We ran r2SCAN+rVV10 fit to orders on orthorhombic CrSeAt in #59 and found that its magnon bandwidth by the fit to orders is 92 meV, its Curie-Weiss temperature by the fit to orders is 381 K and its mean-field Curie temperature by the fit to orders is 381 K. When rhombohedral Ac2NiMnO6 (actinium nickel manganese oxide) in #148 is calculated with r2SCAN+U fit to orders, the magnon bandwidth by the fit to orders is 238 meV, the Curie-Weiss temperature by the fit to orders is 461 K, the mean-field Curie temperature by the fit to orders is 496 K and the spin-wave stiffness by the fit to orders is 191 meV Å². When orthorhombic VSI in #62 is calculated with r2SCAN+rVV10 fit to orders, the magnon bandwidth by the fit to orders is 484 meV, the Curie-Weiss temperature by the fit to orders is 1132 K and the mean-field ordering temperature by the fit to orders is 1132 K.